Computed values

We ran PBEsol on Al4As3Ga2Sb3 in P3m1 and found that its Debye temperature from elastic wave velocities is 304.5 K.

When GdI3O9 in P2_1/c is calculated with r²SCAN, the Debye temperature from elastic wave velocities is 269.9 K.

When CuMoO4-III is calculated with r²SCAN (remark: not the ground state), the Debye temperature from elastic wave velocities is 457.6 K.

We ran PET-OMat-S (machine-learned potential) on NbSbTi in Pnma and found that its Debye temperature from elastic wave velocities is 346.9 K.

When AlAsNiSe in R3m is calculated with r²SCAN, the Debye temperature from elastic wave velocities is 250.1 K.

When Ru4CoAl3 in P4/mmm is calculated with MACE-MPA-0 (machine-learned potential) (remark: not the ground state), the Debye temperature from elastic wave velocities is 519.9 K.

We ran r²SCAN on ScAu3O6 in P-1 and found that its Debye temperature from elastic wave velocities is 296.3 K.

We ran PBEsol on InIr2O7Y in Imma and found that its Debye temperature from elastic wave velocities is 473.5 K.